Computed values

According to r2SCAN on HSE06 geometries, interstitial fluorine complexed with a nitrogen dopant on an oxygen site in monoclinic HfO2 (charge -1, spin 1/2, on the O site with 3 Hf at a mean 2.08 Å, about C1 symmetry, nucleus: Hf with 7 O at 2.05 to 2.31 Å and 1 F at 2.20 Å, 4.19 Å from the atom with the most spin) (remark: this charge is never the stable one; the isotropic part lacks core polarization) has a ¹⁷⁷Hf isotropic hyperfine parameter a_iso of 5.50 MHz and a ¹⁷⁷Hf anisotropic hyperfine parameter b (A∥ = a + 2b) of 0.79 MHz.